First-principles data

MnRhTe (space group F-43m)
functional: r2SCAN
maximum atomic magnetic moment μ_max: 4.06 μ_B
μ_0M_s: 0.83 T
abs((N_↑ − N_↓)/(N_↑ + N_↓)) at EF: 65 %
FM stabilisation energy against the most favourable competing order: 22 meV per magnetic atom

VSe (space group P63/mmc)
functional: r2SCAN
maximum atomic magnetic moment μ_max: 2.39 μ_B
μ_0M_s: 0.00 T
FM stabilisation energy against the most favourable competing order: -240 meV per magnetic atom

KVTe2 (space group P21/m)
functional: PBE
maximum atomic magnetic moment μ_max: 1.99 μ_B
μ_0M_s: 0.20 T
FM stabilisation energy against the most favourable competing order: 1.1 meV per magnetic atom

Fe3VO6 (space group Pna21)
functional: HSE06
maximum atomic magnetic moment μ_max: 3.91 μ_B
μ_0M_s: 0.33 T